Simulation summary

We ran ωB97M-V//PBE0-D3(BJ) on the gas-phase reaction ScCl2(OH) → ScCl2 + OH (remark: not checked against measurements) and found that its bond dissociation enthalpy at 298 K is 527.5 kJ/mol, its Gibbs energy of reaction at 298 K and 1 bar is 486 kJ/mol, its Gibbs energy of reaction at 500 K and 1 bar is 457 kJ/mol and its Gibbs energy of reaction at 700 K and 1 bar is 429 kJ/mol.
We ran CCSD(T)//PBE0-D3(BJ) on the gas-phase reaction InMe2(CF3) → InMe2 + CF3 (remark: not checked against measurements) and found that its bond dissociation enthalpy at 298 K is 273.4 kJ/mol.
When the gas-phase reaction BiH2 → BiH + H is calculated with ωB97M(2)//PBE0-D3(BJ) (remark: not checked against measurements; spin-orbit coupling is treated only roughly), the bond dissociation enthalpy at 298 K is 204.0 kJ/mol.
We ran CCSD(T)//PBE0-D3(BJ) on the gas-phase reaction GaMe2(NEt2) → GaMe2 + NEt2 (remark: not checked against measurements) and found that its bond dissociation enthalpy at 298 K is 344.2 kJ/mol.
When the gas-phase reaction WI → W + I is calculated with ωB97M(2)//PBE0-D3(BJ) (remark: a ground state's spin is unsure), the bond dissociation enthalpy at 298 K is 289.4 kJ/mol.
We ran CCSD(T)//PBE0-D3(BJ) on the gas-phase reaction SiMe3Cl → SiMe2Cl + Me and found that its bond dissociation enthalpy at 298 K is 387.4 kJ/mol.
When the gas-phase reaction SnEt3 → SnEt2 + Et is calculated with CCSD(T)//PBE0-D3(BJ), the bond dissociation enthalpy at 298 K is 149.9 kJ/mol.
We ran r2SCAN-D4//PBE0-D3(BJ) on the gas-phase reaction P(SMe)3 → P(SMe)2 + SMe (remark: not checked against measurements) and found that its bond dissociation enthalpy at 298 K is 241.4 kJ/mol.